{"formula": "ordered Sn0.25Si0.75", "sg": "#59", "xc": "DFT-r2SCAN", "d_max from Sn to its first coordination shell [Å]": 2.606}
{"formula": "ordered Sn0.5Ge0.25Si0.25", "sg": "#25", "case": "-2.25% uniaxial strain along [010]", "xc": "DFT-r2SCAN", "d_max from Sn to its first coordination shell [Å]": 2.771, "average strain perpendicular to the loading direction [%]": 0.509}
{"formula": "SnSi2", "sg": "#74", "xc": "DFT-r2SCAN", "d_max from Sn to its first coordination shell [Å]": 2.753}
{"formula": "PbSi3C3Sn", "sg": "#6", "case": "+2% biaxial strain in the (001) plane", "xc": "DFT-r2SCAN", "d_max from Sn to its first coordination shell [Å]": 2.554, "strain along the (001) plane normal [%]": -1.186}
{"formula": "KSnH", "sg": "#40", "case": "-1% biaxial strain in the (001) plane", "xc": "DFT-HSE06", "d_max from Sn to its first coordination shell [Å]": 1.802, "strain along the (001) plane normal [%]": 1.015}
{"formula": "AgCuCdSnSeS3", "sg": "P1", "case": "+3% biaxial strain in the (010) plane", "xc": "DFT-r2SCAN", "d_max from Sn to its first coordination shell [Å]": 2.565, "strain along the (010) plane normal [%]": -3.802}
{"formula": "ordered Sn0.5Si0.5O2", "sg": "#65", "case": "-1.5% biaxial strain in the (001) plane", "xc": "DFT-r2SCAN", "d_max from Sn to its first coordination shell [Å]": 2.037, "strain along the (001) plane normal [%]": 1.037}
{"formula": "SnGe7Si4", "sg": "P1", "case": "-1.6% biaxial strain in the (001) plane", "xc": "DFT-r2SCAN", "d_max from Sn to its first coordination shell [Å]": 2.586, "strain along the (001) plane normal [%]": 0.614}
{"formula": "SnS", "sg": "Cmc21", "case": "at 4 GPa", "xc": "r²SCAN+rVV10", "d_max from Sn to its first coordination shell [Å]": 2.674, "ΔV/V_0 [%]": -9.667}
{"formula": "ordered Si0.5Ge0.25Sn0.25", "sg": "#42", "case": "at 2 GPa", "xc": "DFT-r2SCAN", "d_max from Sn to its first coordination shell [Å]": 2.603, "ΔV/V_0 [%]": -2.772}
{"formula": "Sn2TaNbO7", "sg": "Cm", "xc": "DFT-r2SCAN", "remark": "doubtful: two programs disagree under PBEsol", "d_max from Sn to its first coordination shell [Å]": 2.554}
{"formula": "Sn2GePb5", "sg": "#6", "case": "+1.5% biaxial strain in the (001) plane", "xc": "DFT-PBEsol", "d_max from Sn to its first coordination shell [Å]": 2.978, "strain along the (001) plane normal [%]": -1.110}